Within LDA on r2SCAN+rVV10 geometries, the 180° polarization domain wall on the (010) plane of orthorhombic ZrO₂ (space group No. 29, Pca2_1) (tetragonal mode keeps its sign, polar-layer registry maintained, lattice strain of 0% in a and +3% in b, normal to the polar direction) (remark: not checked against measurements; may be far too low, as this method favours a form midway through the step) is found to have a barrier for the whole wall to move one step (with oxygen staying in its cation tetrahedron) of 40.4 mJ/m². An O atom (bonded to 3 Ga; 2.73 Å from the defect) at an O vacancy (charge +2; the missing O was bonded to 2 Ga and 1 Zn; nearest metals Ga at 1.9 Å, Zn at 2.1 Å, Ga at 2.6 Å, Ga at 3.4 Å and Ga at 3.4 Å) in In-Ga-Zn oxide (amorphous, 1:4:1 metal atomic ratio) was studied in HSE06 on r2SCAN geometries (remark: such values missed their lab check; a learned potential made the glass; includes a lasting rearrangement of the glass), where its quadrupole coupling C_Q of ¹⁷O equals 5.87 MHz. The recoil ejection of MoH from the surface of H/Mo(110) at a coverage of 7.2 atoms/nm² (MoH kicked as a unit along the outward surface normal, shared ligands included, bound by 10 Mo-Mo, 1 Mo-H and 2 H-Mo bonds, Mo 1.11 Å below the topmost atom, 0.84 nm² supercell, T = 0 K) was studied in RPBE on r2SCAN geometries (remark: the same calculation in r2SCAN missed its lab check on differences between elements' cohesive energies), where its frozen-atom removal energy (to take neutral MoH far away with every atom frozen) equals 8.14 eV. The reaction YCl3(PMe3)2* + 3 H* (on O) → Y vacancy holding 3 H + YCl3(PMe3)2(g) at a top Y atom (originally bonded to 5 O) on pristine bixbyite Y₂O₃(111) surface (1.94 nm² surface cell) was studied in HSE06-D3(BJ)//r2SCAN+rVV10 (remark: not checked against measurements; a state may be metastable), where its desorption energy of the etch product equals 6.43 eV. The H–vacancy complex (Hᵢ–V_{P}) in 3C-gallium(III) phosphide (charge +2, C3v symmetry, atom: the defect's H, with 1 Ga as neighbours) was studied in DFT (r2SCAN), where its single-atom (Einstein) wavenumber (stiffest axis, with all other atoms held) equals 1542 cm-1, its single-atom (Einstein) wavenumber (middle axis, with all other atoms held) equals 532 cm-1 and its single-atom (Einstein) wavenumber (softest axis, with all other atoms held) equals 529 cm-1. Within HSE06 ΔSCF on r2SCAN+rVV10 geometries, a Si atom (bonded to 4 Cl, and to N of the surface) of intact adsorbed SiCl4 on Si(100)-(2×1) slab with one NH₂ at the same end of every dimer in a row and one H at the opposite end (θ = 0.85 nm⁻²) (remark: its lab check passed, but had no case like this; less sure, as electrons probably drifted into a level that the hole pulls down) is found to have a core-level Si 2p3/2 binding energy (from the vacuum level of the adsorbate-free surface, calibrated to one measured line) of 107.67 eV and a core-level Si 2p3/2 binding-energy shift (relative to the substrate's own line) of 4.31 eV. Within LDA + Landauer transport, Mn on the Si site at the (011) twin boundary in MnP-type NiSi (3.01 solutes per nm² of boundary) (remark: the same calculation in r2SCAN missed its lab check on pure metals' clean boundaries; the solute hardly binds there; the solute's site lies off the boundary plane; the solute changed the boundary's structure; what a magnetic solute adds depends strongly on the functional; may not be converged) is found to have a specific resistance added to the clean boundary's of 0.47 fΩ m², a specific resistance of 2.23 fΩ m², a mean electron reflection probability of 56.1 % and a Landauer conductance per area of 0.2511 ×10¹⁵ S/m². An H atom (of a hydroxyl; nearest O at 0.974 and 2.02 Å; its O has In at 2.20 Å (which has 6 O), In at 2.22 Å (6 O)) at interstitial H (charge +1; as a hydroxyl; nearest metals Ga at 2.6 Å, In at 2.7 Å, In at 2.7 Å, Zn at 3.2 Å and Ga at 3.2 Å) in In-Ga-Zn oxide (amorphous, 2:3:1 metal atomic ratio) was studied in HSE06 on r2SCAN geometries (remark: such values missed their lab check, which had only other elements; a learned potential made the glass; includes a lasting rearrangement of the glass), where its quadrupole coupling C_Q of ²H equals 0.275 MHz and its field-gradient asymmetry η equals 0.06. the reaction Ru(acac)2(CO)2* → Ru(acac)(CO)2* + acac* on Ru(10-15) (acac: acetylacetonate) was studied in r2SCAN+rVV10//rev-vdW-DF2 (remark: the same calculation in rev-vdW-DF2 missed its lab check; the barrier may be far too high, as the path may not begin at the reactant's lowest pose; DFT didn't follow the whole path), where its activation barrier from the adsorbed reactant equals 0.12 eV. P on the Sb site (PSb) in BiSbTe₃ (P2/m) (alloy with ordered site occupancies) was studied in r2SCAN+rVV10 with HSE06 band edges (remark: a further charge may be stable; this method missed its lab check), where its only stable charge equals 0.00 e. The reaction Si-H + HBr → Si-Br + H2 of one molecule with one Si-H bond in hydrogenated amorphous Si network (H₁₂Si₁₀₈) in which 10% of the atoms are H (attack on Si at one representative 1.5 Å bond, its nearest-neighbour distances being 1.50 Å to H and 2.38, 2.39 and 2.41 Å to Si, with the outgoing H attached to 1 Si) was studied in PBE0-D3(BJ) on r2SCAN+rVV10 geometries (remark: the same calculation in r2SCAN+rVV10 missed its lab check on reaction energies; a learned potential made the glass; some cells of the glass have a lower form), where its reaction energy (from the free gas and the empty glass, with the by-product removed to the gas, negative if favourable) equals -0.21 eV. gaseous EtCp (name: ethylcyclopentadienyl radical) was studied in binary-encounter-Bethe (BEB) theory on G0W0 levels//ωB97X-D3(BJ) (remark: not checked against measurements), where its electron-impact ionization rate coefficient (Maxwellian electrons, kT = 2 eV) equals 7.1e-16 m³/s, its electron-impact ionization rate coefficient (Maxwellian electrons, kT = 3 eV) equals 4.6e-15 m³/s, its electron-impact ionization rate coefficient (Maxwellian electrons, kT = 5 eV) equals 2.7e-14 m³/s and its electron-impact ionization rate coefficient (Maxwellian electrons, kT = 10 eV) equals 1.3e-13 m³/s. Within PBE0-D3(BJ)/SMD//B3LYP-D4, the aqueous oxidation of the Si-H bond of SiH(GeH₃)₂-H (a SiGe cluster model) by H₂O₂ with HF (3 extra explicit H2O, preassociated etchant at 1 mol/L, multistep oxidation) (remark: this method missed its lab check) is found to have a Gibbs energy barrier at 25 °C (largest rise from the reactants or any minimum reached first) of 135.2 kJ/mol and a log10 of the Eyring rate per bond in s⁻¹ (25 °C, 1 mol/L of preassociated etchant) of -10.9. An O atom (bonded to 3 In; 2.97 Å from the defect) at an O vacancy (charge +2; the missing O was bonded to 2 In, 1 Ga and 1 Zn; nearest metals In at 2.1 Å, Ga at 2.4 Å, In at 2.7 Å, Zn at 2.7 Å and In at 3.5 Å) in amorphous In-Ga-Zn oxide (In:Ga:Zn = 2:1:1) was studied in DFT (r2SCAN) (remark: such values missed their lab check; a learned potential made the glass), where its quadrupole coupling C_Q of ¹⁷O equals 4.89 MHz and its field-gradient asymmetry η equals 0.22. Ti on the Al site (TiAl) in wurtzite aluminium nitride (charge -1, spin 1, about C3v symmetry, nucleus: Al with 4 N at 1.85 to 1.92 Å, 2.93 Å from the atom with the most spin, mean of 3 alike) was studied in r2SCAN on HSE06 geometries, where its net spin on the atom (in its Voronoi cell) equals 0.021 electrons. Within r2SCAN+rVV10 on r2SCAN geometries, a single interstitial Co atom in a-LaAlO₃ (charge state q = +2, electron chemical potential at midgap, average over the cells' most stable sites) (remark: not checked against measurements; a learned potential made the glass) is found to have a solution energy (against bulk Co) of 0.78 eV and a solution energy (against a free Co atom) of -4.11 eV. Within PBE0-D3(BJ) on r2SCAN+rVV10 geometries, the reaction Si-H + H2S → Si-SH + H2 of one molecule with one Si-H bond in non-crystalline SiC hydrogenated to 42 at.% H (cell formula Si₄₀C₄₄H₆₀) (H bound to 1 Si is displaced from Si with 2 H and 2 C ligands, at a single representative 1.49 Å bond) (remark: the same calculation in r2SCAN+rVV10 missed its lab check on reaction energies; the glass is a bond-switching model) is found to have a reaction energy (from the free gas and the empty glass, with the by-product removed to the gas, negative if favourable) of 0.08 eV. Within ωB97X-D3(BJ), the reaction of Sn(CH₃O)Cl₃ with CH₃OH to form Sn(CH₃O)₂Cl₂ and HCl in the gas phase is found to have a Sn-Cl distance (reacting bond in the first reactant) of 2.27 Å, a Sn-Cl Mayer bond order (reacting bond in the first reactant) of 1.05, a Hirshfeld charge on the Sn in the first reactant of 0.62 e, a H-O distance (reacting bond in the second reactant) of 0.96 Å and a H-O Mayer bond order (reacting bond in the second reactant) of 0.98. Within hybrid DFT (HSE06), a regular Hf atom (as a self-trapping site) near the interface of HfO2/nitrided SiO2 on Si(001) (3.3 Å into the amorphous HfO2 from interface 3, the second interface of SiO2 with HfO2, at a site bonded to 5 O, Fermi level at the VBM of Si) (remark: one site in one model; not checked against measurements) is found to have a formation energy from the neutral site as built (charge 0) of 0.00 eV. A Mo interstitial defect (Moᵢ) in corundum (aluminium oxide) (charge +2, spin 1, about S6 symmetry, nucleus: O with 4 Al at 1.89 to 2.13 Å and 1 Mo at 2.07 Å, 2.07 Å from the atom with the most spin, mean of 6 alike) was studied in hybrid DFT (HSE06), where its isotropic ¹⁷O hyperfine coupling a equals 0.20 MHz, its axial ¹⁷O hyperfine coupling b (A∥ = a + 2b) equals -2.37 MHz, its quadrupole coupling eQVzz/h of ¹⁷O equals 1.44 MHz, its field-gradient asymmetry η equals 0.57, its net spin on the atom (in its Voronoi cell) equals 0.066 electrons and its net p spin on the atom (in its PAW sphere) equals 0.024 electrons. Within DFT (r2SCAN), Hf_Ta substitutional defect in amorphous Ru₃₇Ta₃₇N₂₆ (arithmetic mean over sites) (remark: not checked against measurements; a learned potential made the glass; only 2 sites gave a value; sites were chosen for an easy hop of the host's atom) is found to have a binding energy to a neighbouring Ta vacancy (positive if they attract) of -0.09 eV, a barrier to hop into a neighbouring Ta vacancy of 1.17 eV and an activation energy of the vacancy hop relative to Ta's own (barrier difference less binding) of -0.24 eV. Within ωB97X-D3(BJ), the reaction of IrCl₃ with H₂O₂ to form Ir(OOH)Cl₂ and HCl in the gas phase is found to have a Ir-Cl distance (reacting bond in the first reactant) of 2.18 Å, a Ir-Cl Mayer bond order (reacting bond in the first reactant) of 1.14, a Hirshfeld charge on the Ir in the first reactant of 0.28 e, a H-O distance (reacting bond in the second reactant) of 0.97 Å and a H-O Mayer bond order (reacting bond in the second reactant) of 0.98. Within r2SCAN + one-dimensional multiphonon theory with HSE06 coupling, vanadium on the B site in boron nitride (F-43m) (net magnetization 1 μB (q = +1), 2 μB (q = 0)) (remark: other routes probably dominate; depends on where the coupling is taken; such values missed their lab check badly, and real capture can be far faster) is found to have a direct multiphonon capture cross-section at 300 K (hole capture at charge 0) of 2e-22 cm². A free-standing (112) slab, 1.09 nm thick, of niobium monophosphide (I4₁md) (thickness: 10 atomic layers, termination: asymmetric (Nb on top), adsorbate: O (ordered, top side only), coverage: 3.4 atoms/nm²) was studied in PBEsol on rescaled r2SCAN geometries (remark: this method missed its lab check on elements' work functions), where its work function (mean of the top and bottom faces) equals 4.66 eV. the aqueous cleavage of the B-N bond of B(NH₂)₂-NHB(NH₂)₂ (a cluster model of boron nitride) by water, assisted by H₃PO₄ (associative pathway, 3 additional explicit waters, etchant concentration 1 mol/L) was studied in LC-ωPBE-D3(BJ)/SMD//B3LYP-D4 (remark: this method missed its lab check), where its Gibbs energy of the third intermediate relative to the separated reactants (adduct, 25 °C) equals -67.9 kJ/mol, its Gibbs energy of the fourth transition state relative to the separated reactants (3 H transfers, 25 °C) equals -5.0 kJ/mol, its Gibbs energy of the fourth intermediate relative to the separated reactants (adduct, 25 °C) equals -51.8 kJ/mol, its Gibbs energy of the fifth transition state relative to the separated reactants (B-N breaks, 25 °C) equals -5.6 kJ/mol and its Gibbs energy of the product complex relative to the separated reactants (25 °C) equals -90.0 kJ/mol. An O atom (neighbours In at 1.97 Å (which has 5 O), In at 2.10 Å (6 O), In at 2.20 Å (5 O)) in In-Ga-Zn oxide (amorphous, 10:1:1 metal atomic ratio) (defect-free, melt-quenched sample 5, broadened by 1 eV, energy scale aligned to the experimental peak of ZnO) was studied in r2SCAN with half a core hole (remark: such values missed their lab check; a learned potential made the glass), where its onset of the O K-edge absorption (where the cross-section reaches 0.25 Mb) equals 530.68 eV, its centroid of the O K-edge absorption (over 528 to 548 eV) equals 538.77 eV, its peak energy of the O K-edge absorption (1st of 3 peaks) equals 532.4 eV, its peak energy of the O K-edge absorption (2nd of 3 peaks) equals 538.5 eV and its peak energy of the O K-edge absorption (3rd of 3 peaks) equals 544.9 eV. RuCp2 adsorbed on bare diamond(100), with symmetric dimers (2×1) (molecular adsorption, coverage 0.99 nm⁻²) was studied in r2SCAN+rVV10 (remark: partly dissociated, with a bond stretched by over 18%; at best metastable, as a reacted form is lower in r2SCAN+rVV10), where its net Bader charge on the adsorbate equals 0.49 e and its vacuum level shift on adsorption equals -1.50 eV. Mo(CO)₆ precursor or reactant on an unpassivated β-Si₃N₄(0001) surface (molecular adsorption, coverage 0.67 nm⁻²) was studied in r2SCAN+rVV10 (remark: the surface is metastable, as it has a lower form; at best metastable, as a reacted form is lower in r2SCAN+rVV10), where its deformation energy of the surface equals 3.40 eV, its deformation energy of the adsorbate equals 5.95 eV, its interaction energy of the deformed adsorbate and surface equals -14.52 eV and its nonlocal dispersion term of the adsorption energy equals -0.67 eV. F⁻ attack on a Ge(OGeH₃)₂(OH)-OGeH₃ cluster representing GeO₂ with Ge–O bond rupture in aqueous medium (associative pathway, 3 additional explicit waters, etchant concentration 1 mol/L) was studied in PBE0-D3(BJ)/SMD//B3LYP-D4 (remark: this method missed its lab check), where its Gibbs energy of the reactant complex relative to the separated reactants (25 °C) equals 21.8 kJ/mol, its Gibbs energy of the first transition state relative to the separated reactants (Ge-F forms, 25 °C) equals 40.8 kJ/mol, its Gibbs energy of the first intermediate relative to the separated reactants (adduct, 25 °C) equals 27.4 kJ/mol, its Gibbs energy of the second transition state relative to the separated reactants (2 H transfers, 25 °C) equals 75.1 kJ/mol, its Gibbs energy of the second intermediate relative to the separated reactants (adduct, 25 °C) equals 77.4 kJ/mol and its Gibbs energy of the third intermediate relative to the separated reactants (adduct, 25 °C) equals 78.5 kJ/mol. Within hybrid DFT (HSE06), H interstitial near the polar-face interfaces of SiO₂ on 4H-SiC, model 3 (0.1 Å into the amorphous SiO2 from interface 2, the C face, (000-1), of 4H-SiC against SiO2, bonded to 1 C at charge +1, bonded to 1 Si at charge -1) (remark: one site in one model) is found to have a net spin moment (charge state +1) of 0.00 μB, a length of the H atom's shortest bond, to C (charge state +1) of 1.080 Å and an intrinsic atomic orbital (IAO) charge of the H atom (charge state +1) of 0.19 e. Within HSE06 ΔSCF on r2SCAN+rVV10 geometries, a surface O atom (bonded to O and 3 La; 2.3 Å below the adsorbate-free surface's top heavy atom; one of 2 alike) beside reacted H2O2 (split into 2 × OH (on La)) on bare hexagonal La2O3(0001) (coverage 0.83 per nm²) (remark: its lab check passed, but had no case like this; the substrate's O line converged slowly; other products may be lower; a little less sure, as it converged slowly) is found to have a core-level O 1s binding-energy shift (relative to the substrate's own line) of 3.07 eV. the gas-phase ligand-exchange reaction Ga(C₂H₅)(CH₃)₂ + Zn(C₂H₅)₂ → Ga(C₂H₅)₂(CH₃) + Zn(C₂H₅)(CH₃) was studied in PW6B95-D3(BJ)//ωB97X-D3(BJ) (remark: not checked against measurements), where its reaction enthalpy at 298 K equals -5.4 kJ/mol.